Calculated properties

crystal & system & functional & remark & -1/-2 transition energy with respect to the valence-band top of monoclinic HfO$_2$ [eV] & (-1/-2) CTL below the CBM of m-HfO$_2$ [eV] & ε(-1/-2) − E$_{VBM}$, a-SiO$_2$ [eV] & E$_{CBM}$(a-SiO$_2$) − ε(-1/-2) [eV] \\
\hline
O vacancy near the interface of monoclinic HfO$_2$(001) on amorphous SiO$_2$ & 5.9 Å into the monoclinic HfO2 from interface 1, at a site bonded to 3 Hf & DFT-HSE06 & one site in one model; this method missed its lab check & 5.56 & 0.12 & 6.12 & 1.35 \\